Compound & Case & Theory & QTAIM atomic charge of Te in the ground state [e] & Shift in the QTAIM atomic charge of Te from its value in the defect-free crystal [e] \\
\hline
cadmium(II) telluride & F–vacancy complex (FTe–VCd), charge -1, atom: Te with 3 Cd at 2.77 to 2.79 Å, 2.5 Å from the defect & r²SCAN & -0.53 & 0.07 \\